{"formula": "ZrSi2O6", "sg": "C2/c, no. 15", "case": "(1 1 0) face", "xc": "band alignment (HSE06, as a correction to r²SCAN)", "remark": "about 1.3 eV less on a face of like energy", "HSE06 limiting barrier height from InP at the most stable surface [eV]": 2.64}
{"formula": "Bi4Ta2O11", "sg": "P-1", "case": "(001) surface", "xc": "band alignment (HSE06, as a correction to r²SCAN)", "HSE06 limiting barrier height from InP at the most stable surface [eV]": 0.81}